First-principles data

With r²SCAN, we obtain for Co2Pd3Si10 [Immm] a density of states within about 0.4 eV of the Fermi level of 0.184 states/eV per atom.
Calculations on neutral Mg on the Al site (Mg_{Al}) in CaMgAl4 [F-43m] (48-site supercell) with LDA yield a density of states within about 0.4 eV of the Fermi level of 0.524 states/eV per atom.
Calculations on a neutral La vacancy in La2Ru3RhGe4 [P-4m2] (30-atom cell) with r2SCAN+SOC yield a density of states within about 0.4 eV of the Fermi level of 0.462 states/eV per atom.
Calculations on neutral Ag on the Ni site (Ag_{Ni}) (site 3 of 4) in Ni4AuAgIn6 [P2/m] (36-site supercell) with HSE yield a density of states within about 0.4 eV of the Fermi level of 0.330 states/eV per atom.